Simulation summary

K2HgSnSe4 in I-42m, (100) surface, 12.0 Å film by vdW-DF-cx => VBM depth below vacuum 5.67 eV
CsAcS2 in R-3m, (11-20) surface, 8.9 Å film by HSEsol => VBM depth below vacuum 4.69 eV
indium(III) sulfide in No. 11, (100) surface, 12.4 Å film by WC => VBM depth below vacuum 6.75 eV
Sr2SeBr2, Te substituting for Br in a sheet, 1 in 14 by DFT (LDA) (remark: doubtful) => VBM depth below vacuum 6.25 eV
SrAgTaS4 (strontium silver tantalum sulfide) in No. 11, (100) surface, 11.8 Å film by r2SCAN+D3(BJ)-ATM+SOC => VBM depth below vacuum 6.00 eV
orthorhombic SiP2 in Pnma, sheet, 1 layer by HSE06+D3(BJ) => VBM depth below vacuum 6.15 eV
Ca2CdSbBi in No. 36, (100) surface, 7.0 Å film by hybrid DFT (HSE06) => VBM depth below vacuum 4.24 eV
Sn2GeS2Se4, Bi replacing Sn in a sheet, 7.14% Bi by HISS => VBM depth below vacuum 6.67 eV
KIrSe2 (potassium iridium selenide) in No. 166, (11-20) surface, 11.6 Å film by TASK => VBM depth below vacuum 3.30 eV
Bi2O2BrI in No. 99, two-dimensional crystal, 2 layers by mTASK (remark: doubtful) => VBM depth below vacuum 6.90 eV
Cs2TeCl4Br2 in No. 139, (101) surface, 12.2 Å film by WC => VBM depth below vacuum 5.99 eV
Nb3SBr7 in P3m1, sheet, 2 layers by TASK (remark: doubtful) => VBM depth below vacuum 6.16 eV